Relaxed structures from a DFT study of these cases:
- a Si dangling bond (backed by three N) with added F near the interface of Si3N4 on the polar faces of GaN
- a Si dangling bond (backed by three N) near the interface of Si3N4 on the polar faces of GaN

They can include metastable forms and reference structures, such as a clean host or a free molecule. Learned potentials proposed many of the starting structures, and made any amorphous part.

A periodic cell (FGa75H20N146Si50), relaxed in r2SCAN:
292
Lattice="11.4786 0 0 -0.4415 11.4701 0 -0.2932 -0.2245 23.9293" pbc="T T T"
N 10.186 1.261 0.394
N 9.207 4.382 0.596
N 0.039 6.629 0.558
N 6.152 4.988 0.732
N 4.312 11.124 0.73
N 1.7 0.44 0.833
N 6.988 1.988 0.81
N 3.865 2.74 0.83
N 2.172 8.866 0.816
N 10.548 9.649 0.766
N 0.778 3.571 0.917
N 3.048 5.787 0.86
N 8.312 7.361 0.914
N 5.263 8.104 0.882
N 7.421 10.414 0.977
Ga 8.734 2.495 1.212
Ga 10.137 7.857 1.344
Ga 9.231 10.979 1.289
Ga 6.532 0.285 1.415
Ga 3.393 0.924 1.427
Ga 0.413 1.659 1.381
Ga 5.703 3.193 1.419
Ga 10.939 4.895 1.415
Ga 7.863 5.555 1.427
Ga 4.758 6.28 1.381
Ga 1.792 7.048 1.374
Ga 0.853 10.19 1.374
Ga 2.633 4.101 1.503
Ga 7 8.624 1.538
Ga 3.923 9.373 1.455
N 8.809 2.514 3.243
N 0.36 1.744 3.34
N 10.964 4.844 3.331
N 7.887 5.552 3.349
N 10.111 7.859 3.3
N 0.82 10.133 3.348
N 9.225 10.95 3.27
N 6.538 0.204 3.377
N 3.481 0.962 3.386
N 5.659 3.277 3.37
N 2.581 4.013 3.425
N 4.82 6.327 3.361
N 1.698 7.101 3.352
N 7.009 8.621 3.443
N 3.913 9.382 3.384
Ga 7.021 2.003 3.937
Ga 1.695 0.456 3.982
Ga 10.091 1.244 3.983
Ga 3.912 2.739 4.033
Ga 0.805 3.519 3.992
Ga 9.212 4.271 3.976
Ga 6.109 5.046 4.007
Ga 3.035 5.823 3.986
Ga -0.049 6.614 4.012
Ga 8.355 7.342 3.999
Ga 5.231 8.098 4.034
Ga 2.131 8.876 4.011
Ga 10.535 9.66 3.963
Ga 7.458 10.437 3.987
Ga 4.351 11.169 4.04
N 10.094 1.23 5.945
N 7.011 1.995 5.913
N 0.811 3.519 5.945
N 9.216 4.281 5.924
N 6.12 5.045 5.949
N 3.026 5.815 5.945
N 8.346 7.35 5.941
N 10.531 9.656 5.922
N 7.457 10.422 5.941
N 1.693 0.464 5.952
N 3.906 2.75 5.977
N -0.063 6.59 5.955
N 5.228 8.104 5.972
N 2.134 8.884 5.959
N 4.346 11.168 5.985
Ga 6.563 0.217 6.585
Ga 3.45 0.972 6.618
Ga 0.382 1.738 6.615
Ga 8.763 2.498 6.578
Ga 5.679 3.253 6.583
Ga 2.58 4.032 6.597
Ga 10.982 4.796 6.585
Ga 7.887 5.562 6.558
Ga 4.789 6.311 6.594
Ga 1.716 7.096 6.59
Ga 10.105 7.886 6.591
Ga 7.005 8.632 6.563
Ga 3.898 9.379 6.603
Ga 0.811 10.157 6.614
Ga 9.217 10.916 6.601
N 6.547 0.202 8.547
N 8.758 2.503 8.53
N 5.667 3.246 8.533
N 10.994 4.796 8.535
N 7.881 5.573 8.493
N 4.789 6.295 8.54
N 1.719 7.095 8.531
N 10.112 7.91 8.54
N 6.997 8.633 8.508
N 3.893 9.361 8.543
N 3.445 0.974 8.57
N 0.389 1.733 8.585
N 2.578 4.025 8.554
N 0.817 10.151 8.584
N 9.214 10.911 8.561
Ga 9.207 4.308 9.12
Ga -0.052 6.606 9.135
Ga 8.339 7.363 9.114
Ga 5.235 8.087 9.137
Ga 10.087 1.231 9.184
Ga 6.99 1.987 9.181
Ga 3.899 2.757 9.216
Ga 0.834 3.518 9.238
Ga 6.128 5.024 9.155
Ga 3.014 5.806 9.199
Ga 2.135 8.865 9.223
Ga 7.44 10.404 9.179
Ga 4.317 11.147 9.169
Ga 1.706 0.446 9.276
Ga 10.547 9.683 9.282
N 9.2 4.347 11.043
N 8.354 7.385 11.028
N 10.062 1.242 11.121
N 6.986 1.971 11.149
N 6.14 4.99 11.106
N 3.004 5.804 11.146
N -0.056 6.636 11.054
N 5.247 8.047 11.073
N 7.419 10.403 11.147
N 4.269 11.098 11.101
N 3.895 2.763 11.171
N 0.825 3.526 11.236
N 2.144 8.836 11.183
N 1.711 0.427 11.251
N 10.553 9.742 11.318
Ga 6.462 0.168 11.709
Ga 8.773 2.565 11.676
Ga 10.963 4.871 11.652
Ga 7.872 5.631 11.704
Ga 4.795 6.252 11.712
Ga 10.102 7.895 11.743
Ga 7.003 8.591 11.693
Ga 3.934 9.287 11.747
Ga 0.348 1.708 11.846
Ga 5.662 3.225 11.785
Ga 1.673 7.052 11.822
Ga 3.478 0.967 11.865
Ga 2.6 4.053 11.929
Ga 9.121 11.001 11.857
Ga 0.929 10.11 12.018
H 3.682 1.115 13.439
H 0.215 1.496 13.383
N 6.066 0.023 13.539
N 8.958 2.938 13.523
N 10.799 5.192 13.589
N 8.087 5.776 13.617
N 5.007 6.096 13.612
N 10.02 7.804 13.643
N 7.001 8.272 13.576
N 1.405 7.121 13.745
N 4.071 8.679 13.735
N 2.926 4.276 13.808
N 9.014 -0.023 13.906
N 5.553 3.145 13.891
H -0.021 4.51 13.999
N 1.578 9.814 13.976
H 6.522 3.402 14.117
Si 9.146 4.561 14.052
Si 8.418 7.415 14.146
H 4.272 9.618 14.115
Si 5.514 7.606 14.183
Si -0.203 6.816 14.301
Si 4.523 4.655 14.384
H 0.44 2.62 14.453
Si 2.392 8.33 14.475
H 9.299 10.942 14.458
Si 5.595 1.349 14.602
Si 6.937 11.18 14.586
Si 8.829 1.698 14.681
N 0.525 3.371 15.144
N 7.256 1.377 15.254
Si 2.139 3.902 15.272
Si 0.932 10.581 15.296
N 1.528 0.792 15.546
N 9.167 4.296 15.714
N 10.701 10.607 15.713
N 4.641 0.483 15.921
N 10.084 1.791 15.876
N 3.314 2.755 15.887
N 5.73 7.648 15.889
N 8.493 7.865 15.852
N 6.563 10.165 15.869
Si 10.573 3.414 16.133
N 4.633 4.851 16.121
N -0.391 6.746 16.07
N 2.808 8.012 16.15
Si -0.106 0.782 16.281
Si 3.007 1.194 16.338
H 9.014 5.092 16.318
N 1.874 5.241 16.393
Si 7.067 8.614 16.416
Si 4.394 7.95 16.841
Si 9.808 7.572 16.924
Si 5.268 10.865 16.895
N 1.342 10.027 16.957
H 6.399 2.271 17.116
Si 4.43 3.376 17.056
Si 3.368 5.452 17.202
Si 0.439 5.645 17.22
Si -0.32 10.194 17.339
N 4.258 9.569 17.505
N 10.941 4.121 17.617
Si 2.526 9.091 17.658
N 5.615 2.422 17.757
H 6.741 6.307 17.838
N -0.132 0.343 18.005
N 2.579 1.412 18.004
N 10.41 8.859 17.972
N 6.872 0.121 18.074
N 9.368 6.426 18.114
N 4.065 6.756 18.053
N 7.195 8.847 18.113
N 3.324 4.068 18.228
H 2.113 0.627 18.435
Si 9.642 3.821 18.839
Si 7.835 6.033 18.781
N 0.649 6.414 18.8
Si 7.46 10.442 18.807
Si 2.445 2.814 18.993
Si 6.029 1.279 19.097
N 7.985 4.372 19.083
N 9.489 2.144 19.193
Si 10.385 0.692 19.424
Si 10.512 6.429 19.425
N 2.142 8.685 19.377
N 9.069 10.651 19.475
H 8.52 2.042 19.567
Si 4.499 6.516 19.733
Si 6.626 8.275 19.681
Si 10.205 9.268 19.663
N 4.944 0.081 19.878
N 0.921 2.83 19.984
N 10.332 4.843 20.068
N 5.404 4.983 20.125
Si 1.738 7.009 20.092
N 7.528 6.947 20.238
N 5.013 8.115 20.154
N 6.719 2.211 20.291
N 3.537 2.68 20.322
Si 6.839 3.874 20.314
N 6.702 9.918 20.262
N 9.971 7.751 20.363
N 2.258 0.321 20.539
N 3.054 5.899 20.462
N 0.086 9.85 20.6
Si 1.836 10.03 20.575
Si 4.835 9.875 20.744
Si 3.846 1.028 20.753
Si 3.956 4.315 20.792
Si -0.074 3.911 20.888
Si 1.152 1.464 21.128
H -0.304 10.628 21.148
N 11.025 0.806 21.205
Si 8.701 7.443 21.471
H 0.339 8.171 21.516
N 0.781 7.254 21.622
N 3.22 9.871 21.675
H 7.626 1.021 21.779
Si 7.296 10.202 21.879
N 8.384 0.371 22.065
N 7.307 4.258 22.089
N 10.243 3.042 22.319
N 0.594 4.752 22.261
N 8.243 8.85 22.285
N 4.183 1.057 22.441
N 9.504 6.085 22.403
N 5.584 10.251 22.351
Si 9.837 1.209 22.467
N 4.322 3.927 22.452
N 1.7 2.278 22.584
F 5.624 6.285 22.596
Si -0.185 6.229 22.681
Si 8.898 4.453 22.759
Si 5.804 4.711 22.913
Si 4.096 10.904 22.899
Si 3.466 2.485 23.026
Si 0.485 3.324 23.169
H 1.937 8.629 23.724
H 10.18 9.403 23.673
H 7.964 7.271 23.833
H 5.013 7.909 23.791
H 6.943 10.073 23.918

A periodic cell (FGa75H20N146Si50), relaxed in r2SCAN:
292
Lattice="11.4786 0 0 -0.4415 11.4701 0 -0.2932 -0.2245 23.9293" pbc="T T T"
H 7.414 10.294 0.019
N 10.166 1.231 0.445
N 0.036 6.631 0.54
N 9.187 4.405 0.686
N 1.693 0.435 0.835
N 6.995 1.966 0.78
N 3.847 2.714 0.838
N 0.773 3.57 0.839
N 6.139 4.975 0.757
N 2.17 8.863 0.844
N 10.55 9.642 0.795
N 4.289 11.092 0.778
N 3.07 5.786 0.862
N 8.311 7.361 0.936
N 5.279 8.131 0.863
N 7.448 10.407 1.018
Ga 8.737 2.502 1.259
Ga 4.771 6.375 1.341
Ga 6.541 0.265 1.431
Ga 0.414 1.683 1.365
Ga 5.698 3.177 1.42
Ga 10.957 4.879 1.421
Ga 1.797 7.035 1.366
Ga 10.133 7.846 1.353
Ga 0.858 10.183 1.397
Ga 9.252 10.973 1.356
Ga 3.373 0.904 1.474
Ga 2.605 4.106 1.47
Ga 7.845 5.572 1.462
Ga 6.941 8.6 1.547
Ga 3.963 9.289 1.489
N 0.362 1.747 3.338
N 8.801 2.506 3.269
N 10.972 4.835 3.339
N 10.116 7.851 3.314
N 9.234 10.947 3.319
N 6.539 0.198 3.387
N 3.478 0.957 3.413
N 5.662 3.26 3.37
N 2.577 4.006 3.409
N 7.88 5.552 3.38
N 4.818 6.316 3.373
N 1.696 7.094 3.353
N 3.902 9.381 3.43
N 0.818 10.132 3.368
N 7.023 8.623 3.475
Ga 1.686 0.454 3.996
Ga 10.1 1.246 4
Ga 7.016 1.994 3.959
Ga 3.907 2.742 4.031
Ga 0.811 3.516 3.997
Ga 9.213 4.273 3.981
Ga 6.098 5.043 4.009
Ga 3.042 5.817 3.971
Ga -0.044 6.607 4.016
Ga 8.356 7.344 4.014
Ga 5.235 8.087 4.026
Ga 2.13 8.868 4.023
Ga 10.54 9.648 3.984
Ga 7.461 10.426 4.006
Ga 4.349 11.157 4.054
N 7.012 1.99 5.93
N 9.219 4.277 5.933
N 3.025 5.81 5.945
N 10.533 9.651 5.943
N 1.691 0.462 5.967
N 10.099 1.23 5.962
N 3.906 2.748 5.98
N 0.814 3.514 5.954
N 6.12 5.035 5.958
N -0.063 6.585 5.964
N 8.35 7.346 5.96
N 5.231 8.1 5.981
N 2.13 8.88 5.976
N 7.459 10.422 5.962
N 4.348 11.168 6.002
Ga 6.564 0.212 6.599
Ga 3.452 0.97 6.621
Ga 0.385 1.738 6.626
Ga 8.766 2.497 6.585
Ga 5.679 3.25 6.588
Ga 2.582 4.032 6.596
Ga 10.983 4.792 6.589
Ga 7.887 5.557 6.559
Ga 4.789 6.307 6.587
Ga 1.717 7.088 6.59
Ga 10.107 7.88 6.601
Ga 7.005 8.627 6.564
Ga 3.901 9.372 6.601
Ga 0.814 10.154 6.623
Ga 9.219 10.915 6.609
N 8.761 2.5 8.54
N 5.671 3.24 8.543
N 10.995 4.793 8.543
N 7.883 5.568 8.499
N 4.791 6.292 8.541
N 1.719 7.092 8.536
N 7 8.63 8.515
N 3.895 9.36 8.548
N 6.551 0.198 8.563
N 3.448 0.972 8.579
N 0.393 1.732 8.601
N 2.58 4.023 8.558
N 10.112 7.908 8.553
N 0.82 10.155 8.598
N 9.219 10.913 8.572
Ga 9.207 4.304 9.125
Ga 6.131 5.022 9.149
Ga -0.051 6.604 9.136
Ga 8.336 7.358 9.116
Ga 5.237 8.086 9.132
Ga 10.089 1.231 9.194
Ga 6.995 1.982 9.186
Ga 3.901 2.755 9.211
Ga 0.836 3.519 9.239
Ga 3.017 5.805 9.193
Ga 2.138 8.862 9.217
Ga 7.447 10.398 9.181
Ga 4.321 11.143 9.169
Ga 1.711 0.448 9.285
Ga 10.549 9.683 9.281
N 8.346 7.38 11.034
N 10.066 1.245 11.136
N 9.198 4.342 11.052
N 6.143 4.989 11.104
N 3.007 5.805 11.142
N -0.059 6.638 11.058
N 5.247 8.05 11.073
N 4.278 11.096 11.109
N 6.995 1.961 11.157
N 3.898 2.761 11.17
N 0.828 3.53 11.239
N 2.147 8.835 11.179
N 7.433 10.394 11.152
N 1.725 0.434 11.276
N 10.557 9.746 11.318
Ga 10.96 4.87 11.648
Ga 6.48 0.153 11.707
Ga 8.775 2.566 11.695
Ga 7.872 5.625 11.71
Ga 4.798 6.254 11.698
Ga 10.092 7.9 11.729
Ga 6.999 8.589 11.699
Ga 3.933 9.284 11.743
Ga 5.672 3.223 11.769
Ga 1.676 7.052 11.811
Ga 3.5 0.97 11.853
Ga 0.352 1.716 11.853
Ga 2.604 4.056 11.916
Ga 9.128 11.001 11.86
Ga 0.93 10.106 12.005
H 3.828 1.139 13.449
H 0.203 1.524 13.39
N 6.097 -0.03 13.537
N 8.941 2.949 13.55
N 10.79 5.199 13.584
N 8.078 5.775 13.63
N 5.009 6.099 13.598
N 9.994 7.82 13.629
N 6.98 8.281 13.593
N 1.4 7.122 13.737
N 4.055 8.676 13.742
N 2.948 4.267 13.794
N 9.017 -0.009 13.932
N 5.575 3.133 13.856
H -0.018 4.534 13.998
N 1.564 9.811 13.96
H 6.546 3.374 14.088
Si 9.146 4.571 14.077
Si 8.397 7.417 14.144
H 4.261 9.615 14.118
Si 5.492 7.606 14.19
Si 4.555 4.642 14.346
Si -0.221 6.834 14.259
H 0.436 2.652 14.441
Si 5.565 1.31 14.543
Si 2.381 8.331 14.475
H 9.314 10.962 14.478
Si 6.95 11.166 14.612
Si 8.818 1.709 14.706
N 0.544 3.387 15.146
N 7.233 1.365 15.264
Si 2.168 3.893 15.256
Si 0.882 10.586 15.25
N 1.505 0.793 15.505
N 9.199 4.324 15.746
N 10.656 10.632 15.678
N 3.357 2.721 15.841
N 4.639 0.436 15.893
N 10.08 1.827 15.91
N 5.689 7.641 15.906
N 8.464 7.851 15.856
N 6.584 10.166 15.927
N -0.39 6.783 16.012
N 4.705 4.817 16.081
Si 10.606 3.45 16.166
N 2.799 8.034 16.168
Si -0.12 0.794 16.277
Si 3.008 1.159 16.271
H 9.045 5.115 16.357
N 1.949 5.244 16.387
Si 7.034 8.58 16.439
Si 9.801 7.573 16.893
Si 4.369 7.915 16.899
N 1.276 10.015 16.896
Si 5.257 10.852 16.905
Si 4.53 3.325 16.968
H 6.405 2.035 17.051
Si 0.499 5.742 17.145
Si 3.442 5.378 17.193
Si -0.376 10.186 17.297
N 4.241 9.566 17.535
N 11.072 4.195 17.608
Si 2.502 9.155 17.595
N 5.683 2.34 17.711
H 6.81 6.039 17.833
N 2.585 1.326 17.924
N 10.288 8.907 17.94
N -0.159 0.302 18.006
N 9.398 6.421 18.085
N 4.058 6.681 18.096
N 6.833 0.108 18.173
N 3.486 3.984 18.188
N 7.083 8.763 18.156
H 2.007 0.599 18.318
H 8.752 2.125 18.63
N 0.608 6.738 18.582
Si 7.926 5.978 18.79
Si 2.67 2.71 18.925
Si 7.358 10.355 18.876
Si 10.063 3.873 19.046
Si 5.902 1.269 19.148
N 9.639 2.192 19.125
N 8.357 4.415 19.331
N 2.107 8.839 19.338
Si 10.357 0.673 19.425
Si 10.572 6.493 19.366
N 8.962 10.66 19.521
Si 10.099 9.278 19.641
Si 6.506 8.117 19.716
Si 4.276 6.249 19.815
Si 1.605 7.251 19.941
N 4.983 -0.107 19.992
N 1.311 3.009 19.969
N 3.84 2.267 20.087
N 5.433 4.872 20.126
N 10.934 4.959 20.069
N 7.498 6.853 20.244
N 4.888 7.919 20.243
N 2.567 5.842 20.266
N 9.904 7.75 20.312
N 6.62 9.758 20.326
N 6.41 2.45 20.365
Si 7.121 4.017 20.429
N 2.137 0.304 20.512
Si 1.128 4.638 20.613
N -0.044 9.88 20.593
Si 1.693 10.048 20.577
Si 4.904 3.351 20.738
Si 3.768 0.724 20.789
Si 4.73 9.684 20.752
N 10.983 0.923 21.142
Si 1.126 1.587 21.06
H -0.403 10.694 21.111
Si 8.706 7.341 21.465
H 0.161 8.214 21.517
N 0.707 7.354 21.556
N 3.117 9.851 21.683
Si 7.35 10.086 21.873
N 8.352 0.275 22.163
N 7.368 4.281 22.169
N 0.778 4.819 22.318
N 8.243 8.742 22.297
N 4.529 3.617 22.398
N 9.551 6.01 22.356
N 4.082 0.928 22.462
Si 9.81 1.256 22.523
N 1.685 2.291 22.537
N 10.128 3.026 22.521
F 5.495 6.169 22.55
N 5.499 10.001 22.455
H 7.566 0.786 22.588
Si -0.154 6.229 22.659
Si 8.974 4.384 22.845
Si 5.812 4.658 22.965
H 5.415 9.115 23.004
Si 3.945 10.821 22.98
Si 3.432 2.402 23.055
Si 0.391 3.347 23.053
H 10.191 9.413 23.704
H 1.943 8.624 23.752
H 7.941 7.264 23.856

A periodic cell (FGa75H20N146Si50, charge +2), relaxed in HSE06:
292
Lattice="11.4786 0 0 -0.4415 11.4701 0 -0.2932 -0.2245 23.9293" pbc="T T T"
H 7.575 10.147 0.011
N 10.274 1.212 0.449
N 6.249 4.929 0.575
N 0.101 6.647 0.551
N 1.995 0.603 0.738
N 7.078 1.924 0.745
N 9.275 4.401 0.689
N 3.799 2.613 0.835
N 0.813 3.589 0.834
N 3.13 5.771 0.847
N 2.281 8.872 0.795
N 10.687 9.69 0.763
N 4.398 11.048 0.819
N 5.373 8.053 0.876
N 8.428 7.364 0.959
N 7.557 10.363 0.996
Ga 5.719 3.131 1.244
Ga 8.795 2.509 1.265
Ga 4.849 6.225 1.329
Ga 1.002 10.232 1.307
Ga 6.658 0.218 1.402
Ga 0.479 1.735 1.381
Ga 2.663 4.085 1.449
Ga 11.025 4.91 1.446
Ga 7.927 5.561 1.448
Ga 1.867 7.035 1.353
Ga 10.245 7.879 1.371
Ga 9.341 10.969 1.359
Ga 4.034 9.284 1.515
Ga 7.094 8.592 1.579
Ga 3.656 0.843 1.745
N 0.445 1.73 3.316
N 8.863 2.505 3.254
N 5.705 3.253 3.258
N 11.032 4.84 3.349
N 4.891 6.302 3.321
N 1.759 7.108 3.33
N 10.191 7.87 3.317
N 0.914 10.185 3.274
N 9.304 10.947 3.309
N 6.612 0.181 3.365
N 2.632 4.009 3.395
N 7.937 5.548 3.357
N 3.99 9.352 3.42
N 7.073 8.611 3.471
N 3.564 0.93 3.574
Ga 7.057 1.996 3.923
Ga 10.156 1.246 3.998
Ga 3.982 2.781 4.049
Ga 0.874 3.523 4.005
Ga 9.268 4.272 3.984
Ga 6.16 5.012 3.984
Ga 3.095 5.819 3.96
Ga 0.022 6.613 4.026
Ga 8.425 7.336 4.017
Ga 2.191 8.878 4.006
Ga 10.625 9.665 3.969
Ga 7.533 10.423 4.016
Ga 1.738 0.456 4.061
Ga 5.305 8.052 4.055
Ga 4.468 11.112 4.124
N 10.143 1.234 5.947
N 7.046 1.99 5.898
N 0.853 3.513 5.948
N 9.257 4.279 5.923
N 6.158 5.028 5.927
N 3.067 5.816 5.925
N 8.393 7.347 5.949
N 2.17 8.89 5.95
N 10.592 9.658 5.92
N 1.728 0.463 5.991
N 3.952 2.759 5.982
N -0.018 6.589 5.959
N 5.273 8.088 5.982
N 7.507 10.418 5.957
N 4.407 11.15 6.036
Ga 6.621 0.216 6.616
Ga 3.501 0.975 6.629
Ga 0.417 1.745 6.647
Ga 8.798 2.498 6.577
Ga 5.724 3.249 6.595
Ga 2.619 4.038 6.602
Ga 11.02 4.796 6.591
Ga 7.922 5.557 6.556
Ga 4.828 6.293 6.594
Ga 1.758 7.094 6.59
Ga 10.149 7.886 6.598
Ga 7.048 8.625 6.576
Ga 3.938 9.358 6.622
Ga 0.855 10.152 6.647
Ga 9.269 10.916 6.609
N 8.778 2.501 8.527
N 5.693 3.242 8.539
N 11.011 4.799 8.538
N 7.898 5.572 8.49
N 4.807 6.291 8.537
N 1.737 7.098 8.53
N 10.128 7.916 8.544
N 7.015 8.633 8.515
N 6.577 0.202 8.565
N 3.471 0.976 8.577
N 0.409 1.737 8.606
N 2.597 4.029 8.554
N 3.909 9.356 8.554
N 0.84 10.156 8.604
N 9.24 10.915 8.566
Ga 9.221 4.306 9.121
Ga -0.038 6.611 9.138
Ga 8.352 7.361 9.117
Ga 5.253 8.083 9.141
Ga 10.102 1.235 9.198
Ga 7.014 1.986 9.194
Ga 3.918 2.762 9.214
Ga 0.851 3.527 9.244
Ga 6.147 5.023 9.154
Ga 3.029 5.81 9.199
Ga 2.151 8.863 9.235
Ga 7.467 10.399 9.189
Ga 4.341 11.144 9.17
Ga 1.73 0.452 9.289
Ga 10.564 9.685 9.291
N 9.193 4.344 11.045
N 8.336 7.387 11.032
N 10.062 1.251 11.138
N 6.136 4.991 11.101
N 2.995 5.813 11.145
N -0.071 6.646 11.058
N 5.236 8.051 11.078
N 4.277 11.096 11.105
N 6.99 1.966 11.159
N 3.895 2.77 11.171
N 0.822 3.54 11.236
N 2.134 8.843 11.192
N 7.429 10.395 11.157
N 1.724 0.44 11.274
N 10.549 9.751 11.322
Ga 10.949 4.878 11.646
Ga 6.476 0.157 11.709
Ga 8.769 2.571 11.698
Ga 7.864 5.63 11.7
Ga 4.79 6.253 11.7
Ga 10.076 7.907 11.738
Ga 6.985 8.59 11.707
Ga 3.921 9.286 11.747
Ga 3.502 0.974 11.842
Ga 0.351 1.724 11.846
Ga 5.667 3.229 11.775
Ga 1.659 7.059 11.822
Ga 2.594 4.063 11.918
Ga 9.12 11.008 11.861
Ga 0.914 10.118 12.013
H 0.206 1.524 13.391
N 6.066 -0.021 13.534
H 3.822 1.154 13.454
N 8.904 2.957 13.555
N 10.751 5.209 13.579
N 8.039 5.777 13.617
N 4.975 6.091 13.599
N 9.94 7.827 13.638
N 6.927 8.276 13.599
N 1.342 7.145 13.745
N 3.996 8.679 13.747
N 2.908 4.278 13.806
N 8.972 0.01 13.944
N 5.534 3.133 13.868
H -0.057 4.551 13.997
N 1.495 9.838 13.99
H 6.499 3.374 14.116
Si 9.108 4.582 14.067
Si 8.343 7.411 14.145
H 4.215 9.612 14.125
Si 5.432 7.604 14.186
Si -0.279 6.842 14.262
H 0.405 2.671 14.432
Si 4.514 4.642 14.352
Si 5.514 1.312 14.531
Si 2.314 8.358 14.481
H 9.267 10.99 14.498
Si 6.906 11.171 14.618
Si 8.761 1.719 14.708
N 0.504 3.403 15.141
N 7.18 1.365 15.278
Si 2.127 3.91 15.267
Si 0.811 10.608 15.285
N 1.444 0.815 15.562
N 9.161 4.352 15.739
N 10.584 10.675 15.703
N 4.579 0.443 15.879
N 10.013 1.859 15.931
N 3.297 2.735 15.859
N 5.6 7.634 15.905
N 8.391 7.827 15.862
N 6.521 10.147 15.913
N 11.013 6.768 16.021
Si 10.561 3.472 16.132
N 4.66 4.817 16.094
N 2.709 8.063 16.177
Si -0.183 0.831 16.294
Si 2.963 1.173 16.298
H 8.995 5.135 16.353
N 1.909 5.242 16.428
Si 6.955 8.555 16.43
Si 9.715 7.553 16.911
Si 4.286 7.94 16.893
N 1.177 10.05 16.941
Si 5.188 10.833 16.867
H 6.339 2.002 17.047
Si 4.484 3.32 16.961
Si 0.451 5.769 17.144
Si 3.412 5.378 17.214
Si -0.483 10.221 17.32
N 4.157 9.583 17.526
N 11.046 4.164 17.599
Si 2.42 9.177 17.592
N 5.61 2.301 17.704
N 10.191 8.916 17.94
N 11.177 0.368 18.033
N 2.589 1.35 17.97
H 6.681 5.908 17.959
N 6.755 0.055 18.149
N 9.286 6.397 18.109
N 3.981 6.71 18.102
N 3.506 3.994 18.227
N 6.981 8.718 18.152
H 2.066 0.599 18.39
H 8.761 2.154 18.534
N 0.487 6.783 18.566
Si 7.828 5.922 18.883
Si 7.271 10.299 18.861
Si 2.694 2.726 18.982
Si 10.082 3.936 19.011
Si 5.801 1.168 19.091
N 8.401 4.375 19.317
N 2.04 8.852 19.335
N 9.37 2.213 19.36
Si 10.474 6.506 19.362
Si 10.22 0.629 19.468
N 8.869 10.626 19.522
Si 10.038 9.275 19.644
Si 6.419 8.092 19.732
Si 4.044 6.407 19.834
Si 1.447 7.314 19.933
N 4.901 -0.072 20.017
N 1.309 3.032 20.003
N 10.918 4.978 20.072
N 3.879 2.327 20.169
N 2.397 5.913 20.246
N 6.448 2.377 20.254
N 5.121 5.099 20.334
N 7.451 6.865 20.278
N 9.852 7.757 20.331
N 4.789 7.967 20.277
N 6.563 9.735 20.32
N 2.104 0.333 20.512
Si 7.845 3.271 20.461
Si 5.072 3.415 20.52
Si 1.105 4.678 20.618
N -0.077 9.895 20.565
Si 1.679 10.061 20.583
Si 4.714 9.726 20.814
Si 3.726 0.782 20.869
Si 1.016 1.573 20.978
N 10.893 0.904 21.096
H -0.451 10.679 21.103
Si 8.647 7.384 21.49
N 0.641 7.405 21.58
H 0.068 8.247 21.563
N 3.077 9.83 21.705
N 4.865 4.509 21.818
Si 7.223 10.106 21.899
N 7.642 3.984 22.072
N 8.341 0.309 22.201
N 0.765 4.819 22.327
N 8.215 8.801 22.31
N 9.56 6.035 22.394
N 5.496 10.142 22.402
Si 9.821 1.22 22.541
N 1.401 2.126 22.55
N 10.165 3 22.515
N 3.895 0.852 22.575
H 7.598 0.784 22.731
Si -0.153 6.25 22.667
F 6.541 6.384 22.688
Si 6.236 4.812 22.772
Si 9.118 4.375 22.859
Si 4.026 10.752 22.983
Si 0.34 3.354 23.051
Si 2.636 1.484 23.523
H 2.075 8.618 23.706
H 10.26 9.436 23.679
H 5.139 7.928 23.792
H 8.066 7.272 23.882
